At the HSE06 + SOC level, holes in Sr2Sn(Se4)(OH)6·6H2O (P-1) shows a peak relaxation-time-normalized power factor at 300 K of 8.3 ×10¹⁰ W/(m K² s), a peak relaxation-time-normalized power factor at 600 K of 14 ×10¹⁰ W/(m K² s) and a peak relaxation-time-normalized power factor at 900 K of 15 ×10¹⁰ W/(m K² s).
According to r²SCAN + SOC, electrons in Li2VO2(PO4) (Pna21) (remark: The electrons are so heavy that they may hop rather than move in bands, which the calculation assumes) has a peak relaxation-time-normalized power factor at 300 K of 5.8 ×10¹⁰ W/(m K² s), a peak relaxation-time-normalized power factor at 600 K of 5.5 ×10¹⁰ W/(m K² s) and a peak relaxation-time-normalized power factor at 900 K of 4.8 ×10¹⁰ W/(m K² s).
According to r²SCAN + SOC, mobile holes (h⁺) in spinel zinc indate (Fd-3m, no. 227) (remark: The holes are so heavy that they may hop rather than move in bands, which the calculation assumes) has a peak relaxation-time-normalized power factor at 300 K of 36 ×10¹⁰ W/(m K² s), a peak relaxation-time-normalized power factor at 600 K of 42 ×10¹⁰ W/(m K² s) and a peak relaxation-time-normalized power factor at 900 K of 47 ×10¹⁰ W/(m K² s).
At the HSE06 + SOC level, negative charge carriers (e⁻) in Mg4GeSi (P4/mmm, no. 123) shows a peak relaxation-time-normalized power factor at 300 K of 8.7 ×10¹⁰ W/(m K² s), a peak relaxation-time-normalized power factor at 600 K of 35 ×10¹⁰ W/(m K² s) and a peak relaxation-time-normalized power factor at 900 K of 75 ×10¹⁰ W/(m K² s).
According to DFT-HSE06, electrons in Ba2SmSbO6 (Fm-3m) has a peak relaxation-time-normalized power factor at 300 K of 9.7 ×10¹⁰ W/(m K² s), a peak relaxation-time-normalized power factor at 600 K of 32 ×10¹⁰ W/(m K² s) and a peak relaxation-time-normalized power factor at 900 K of 59 ×10¹⁰ W/(m K² s).
At the HSE06 + SOC level, negative charge carriers (e⁻) in gallium aluminum nitride (GaAl7N8) (Cm, no. 8) shows a peak relaxation-time-normalized power factor at 300 K of 2.2 ×10¹⁰ W/(m K² s), a peak relaxation-time-normalized power factor at 600 K of 6.2 ×10¹⁰ W/(m K² s) and a peak relaxation-time-normalized power factor at 900 K of 11 ×10¹⁰ W/(m K² s).
According to r²SCAN + SOC, mobile holes (h⁺) in magnesium cadmium zinc selenide (MgCdZn2Se4) (I-42m, no. 121) has a peak relaxation-time-normalized power factor at 300 K of 7.8 ×10¹⁰ W/(m K² s), a peak relaxation-time-normalized power factor at 600 K of 27 ×10¹⁰ W/(m K² s) and a peak relaxation-time-normalized power factor at 900 K of 51 ×10¹⁰ W/(m K² s).
At the r²SCAN + SOC level, mobile holes (h⁺) in strontium magnesium phosphide (Sr2MgP2) (Cmc2_1, no. 36) shows a highest power factor normalised by the relaxation time at 300 K with a Seebeck coefficient of magnitude no less than 100 microvolts per K of 5.9 ×10¹⁰ W/(m K² s).
According to r²SCAN + SOC, negative charge carriers (e⁻) in SnNS (P2_1/c, no. 14) has a highest power factor normalised by the relaxation time at 300 K with a Seebeck coefficient of magnitude no less than 100 microvolts per K of 16 ×10¹⁰ W/(m K² s).
At the r²SCAN + SOC level, negative charge carriers (e⁻) in Au2TeS (Cm, no. 8) (remark: The undoped crystal's own electrons and holes change the coefficient by 10 μV/K or more up to 10²⁰ per cm³ at 300 K, up to 10²⁰ at 600 K and up to 10²⁰ at 900 K, and the second set's often at heavier doping and lower temperature too. Those values hang on the overlap, and on giving electrons and holes the same relaxation time. r2SCAN can close a real gap. HSE06 gives these bands no gap) shows a peak relaxation-time-normalized power factor at 300 K of 4.2 ×10¹⁰ W/(m K² s), a peak relaxation-time-normalized power factor at 600 K of 14 ×10¹⁰ W/(m K² s) and a peak relaxation-time-normalized power factor at 900 K of 29 ×10¹⁰ W/(m K² s).
At the r²SCAN + SOC level, electrons in LaYCu2O2Se2 (P4mm) shows a highest power factor normalised by the relaxation time at 300 K with a Seebeck coefficient of magnitude no less than 100 microvolts per K of 2.4 ×10¹⁰ W/(m K² s) and a highest power factor normalised by the relaxation time at 600 K with a Seebeck coefficient of magnitude no less than 100 microvolts per K of 26 ×10¹⁰ W/(m K² s).
At the r²SCAN + SOC level, mobile holes (h⁺) in barium strontium arsenide (BaSrAs2) (P-62m, no. 189) (remark: The undoped crystal's own electrons and holes change the coefficient by 10 μV/K or more up to 10¹⁸ per cm³ at 600 K and up to 10¹⁹ at 900 K, and the second set's often at heavier doping and lower temperature too. Those values, of which some even have their sign reversed, hang on the gap, and on giving electrons and holes the same relaxation time. r2SCAN usually makes a gap too narrow. HSE06 gives these bands a gap of 0.82 eV) shows a peak relaxation-time-normalized power factor at 300 K of 3.8 ×10¹⁰ W/(m K² s), a peak relaxation-time-normalized power factor at 600 K of 11 ×10¹⁰ W/(m K² s) and a peak relaxation-time-normalized power factor at 900 K of 15 ×10¹⁰ W/(m K² s).
According to HSE06 + SOC, negative charge carriers (e⁻) in PtGeSe4 (C2/m, no. 12) has a highest power factor normalised by the relaxation time at 300 K with a Seebeck coefficient of magnitude no less than 100 microvolts per K of 16 ×10¹⁰ W/(m K² s).
At the HSE06 + SOC level, negative charge carriers (e⁻) in scandium tantalum sulfide (ScTaS4) (P2/m, no. 10) shows a peak relaxation-time-normalized power factor at 300 K of 25 ×10¹⁰ W/(m K² s), a peak relaxation-time-normalized power factor at 600 K of 50 ×10¹⁰ W/(m K² s) and a peak relaxation-time-normalized power factor at 900 K of 64 ×10¹⁰ W/(m K² s).
At the r²SCAN + SOC level, mobile holes (h⁺) in magnesium cadmium zinc oxide (Mg6CdZnO8) (P4/mmm, no. 123) shows a peak relaxation-time-normalized power factor at 300 K of 6.9 ×10¹⁰ W/(m K² s), a peak relaxation-time-normalized power factor at 600 K of 13 ×10¹⁰ W/(m K² s) and a peak relaxation-time-normalized power factor at 900 K of 19 ×10¹⁰ W/(m K² s).
At the HSE06 + SOC level, mobile holes (h⁺) in Ba5TeS4 (C2/m, no. 12) shows a peak relaxation-time-normalized power factor at 300 K of 6.4 ×10¹⁰ W/(m K² s), a peak relaxation-time-normalized power factor at 600 K of 12 ×10¹⁰ W/(m K² s) and a peak relaxation-time-normalized power factor at 900 K of 16 ×10¹⁰ W/(m K² s).